crystal & symmetry & case & functional & remark & result \\
\hline
indium gallium zinc oxide & P2/m & nitrogen interstitial defect, cation-ordered cell, M = 0 μB at charge +3, M = 1 μB at charge +2 & DD-r2SCAN & an unsure charge correction; such values missed their lab check & relaxation energy in charge state +3, from the equilibrium geometry of charge state +2 1.45 eV; Huang–Rhys factor S for relaxation in charge state +3 from the geometry of charge state +2 43; effective mode energy in charge state +3, one-dimensional +3/+2 configuration coordinate 30 meV; relaxation energy in charge state +2, from the equilibrium geometry of charge state +3 1.59 eV; Huang–Rhys factor S for relaxation in charge state +2 from the geometry of charge state +3 47; effective mode energy in charge state +2, one-dimensional +3/+2 configuration coordinate 30 meV \\
wurtzite aluminium nitride & P6$_3$mc & vacancy on the aluminum sublattice, total magnetic moment 2 μB for q = -1 and 1 μB for q = -2 & r2SCAN meta-GGA & such values missed their lab check & relaxation energy in charge state -1, from the equilibrium geometry of charge state -2 0.48 eV; Huang–Rhys factor S for relaxation in charge state -1 from the geometry of charge state -2 7.2; effective mode energy in charge state -1, one-dimensional -1/-2 configuration coordinate 51 meV; relaxation energy in charge state -2, from the equilibrium geometry of charge state -1 0.49 eV; Huang–Rhys factor S for relaxation in charge state -2 from the geometry of charge state -1 7.1; effective mode energy in charge state -2, one-dimensional -1/-2 configuration coordinate 55 meV \\
m-zirconium(IV) oxide & - & substitutional osmium impurity at the zirconium site, total magnetic moment 2 μB for q = 0 and 1 μB for q = -1 & HSE06 hybrid DFT & such values missed their lab check & relaxation energy in charge state 0, from the equilibrium geometry of charge state -1 0.84 eV; Huang–Rhys factor S for relaxation in charge state 0 from the geometry of charge state -1 15; effective mode energy in charge state 0, one-dimensional 0/-1 configuration coordinate 48 meV; relaxation energy in charge state -1, from the equilibrium geometry of charge state 0 0.84 eV; Huang–Rhys factor S for relaxation in charge state -1 from the geometry of charge state 0 15; effective mode energy in charge state -1, one-dimensional 0/-1 configuration coordinate 46 meV \\
hexagonal gallium mononitride & - & substitutional potassium impurity at the gallium site, total magnetic moment 2 μB for q = 0 and 1 μB for q = -1 & DD-r2SCAN & the spin is unsure; such values missed their lab check & relaxation energy in charge state 0, from the equilibrium geometry of charge state -1 0.65 eV; Huang–Rhys factor S for relaxation in charge state 0 from the geometry of charge state -1 18; effective mode energy in charge state 0, one-dimensional 0/-1 configuration coordinate 30 meV; relaxation energy in charge state -1, from the equilibrium geometry of charge state 0 0.69 eV; Huang–Rhys factor S for relaxation in charge state -1 from the geometry of charge state 0 18; effective mode energy in charge state -1, one-dimensional 0/-1 configuration coordinate 33 meV \\
wurtzite zinc monoxide & - & substitutional palladium impurity at the zinc site, total magnetic moment 2 μB for q = 0 and 1 μB for q = -1 & r2SCAN meta-GGA & one charge would lose its carrier to a band; from an extrapolated curve; such values missed their lab check & relaxation energy in charge state -1, from the equilibrium geometry of charge state 0 0.81 eV; Huang–Rhys factor S for relaxation in charge state -1 from the geometry of charge state 0 40 \\
monoclinic HfO2 & P21/c & Sc on Hf's site, net spin 2 μB at charge +1 and 1 μB at charge 0 & HSE06 hybrid DFT & the same atoms are lower as another defect; from an extrapolated curve; such values missed their lab check & relaxation energy in charge state +1, from the equilibrium geometry of charge state 0 1.06 eV; Huang–Rhys factor S for relaxation in charge state +1 from the geometry of charge state 0 32 \\
β-trisilicon tetranitride & - & iron interstitial defect, total magnetic moment 2 μB for q = -2 and 1 μB for q = -3 & DD-r2SCAN & the same atoms are lower as another defect; may be a broken-symmetry spin state; such values missed their lab check & relaxation energy in charge state -2, from the equilibrium geometry of charge state -3 0.91 eV; Huang–Rhys factor S for relaxation in charge state -2 from the geometry of charge state -3 24; effective mode energy in charge state -2, one-dimensional -2/-3 configuration coordinate 31 meV; relaxation energy in charge state -3, from the equilibrium geometry of charge state -2 0.82 eV; Huang–Rhys factor S for relaxation in charge state -3 from the geometry of charge state -2 21; effective mode energy in charge state -3, one-dimensional -2/-3 configuration coordinate 32 meV \\
alpha-quartz SiO2 & P3221 & Se on O's site, net spin 2 μB at charge +2 and 1 μB at charge +1, in a metastable form at charge +2 & HSE06 hybrid DFT & from an extrapolated curve; such values missed their lab check & relaxation energy in charge state +2, from the equilibrium geometry of charge state +1 2.19 eV \\
diamond cubic elemental silicon & - & zinc interstitial defect, total magnetic moment 1 μB for q = +1 and 0 μB for q = 0 & r2SCAN meta-GGA & such values missed their lab check & relaxation energy in charge state +1, from the equilibrium geometry of charge state 0 0.01 eV; Huang–Rhys factor S for relaxation in charge state +1 from the geometry of charge state 0 0.28; effective mode energy in charge state +1, one-dimensional +1/0 configuration coordinate 34 meV; relaxation energy in charge state 0, from the equilibrium geometry of charge state +1 0.01 eV; Huang–Rhys factor S for relaxation in charge state 0 from the geometry of charge state +1 0.28; effective mode energy in charge state 0, one-dimensional +1/0 configuration coordinate 34 meV \\
trigonal tellurium & P3$_1$21 & substitutional oxygen & r2SCAN+rVV10 with HSE06 band edges & an unsure finite-size correction; unreliable, as a larger cell changes the relaxation energy greatly; this method missed its lab check on levels & relaxation energy for electron capture in charge state -1 0.27 eV; ⟨ħω⟩ (e⁻ capture, initial q = -1) 9 meV \\
α-germanium & - & substitutional iridium, total magnetic moment 0 μB for q = +1 and 1 μB for q = 0 & HISS & such values missed their lab check & relaxation energy in charge state +1, from the equilibrium geometry of charge state 0 0.14 eV; Huang–Rhys factor S for relaxation in charge state +1 from the geometry of charge state 0 12; effective mode energy in charge state +1, one-dimensional +1/0 configuration coordinate 12 meV; relaxation energy in charge state 0, from the equilibrium geometry of charge state +1 0.12 eV; Huang–Rhys factor S for relaxation in charge state 0 from the geometry of charge state +1 10; effective mode energy in charge state 0, one-dimensional +1/0 configuration coordinate 12 meV \\
4H-SiC & P63mc & Si on C's site, on the quasi-cubic site of C, net spin 1 μB at charge +1 and 0 μB at charge 0 & HSE06 hybrid DFT & such values missed their lab check & relaxation energy in charge state +1, from the equilibrium geometry of charge state 0 0.31 eV; Huang–Rhys factor S for relaxation in charge state +1 from the geometry of charge state 0 4.3; effective mode energy in charge state +1, one-dimensional +1/0 configuration coordinate 62 meV; relaxation energy in charge state 0, from the equilibrium geometry of charge state +1 0.37 eV; Huang–Rhys factor S for relaxation in charge state 0 from the geometry of charge state +1 4.8; effective mode energy in charge state 0, one-dimensional +1/0 configuration coordinate 71 meV \\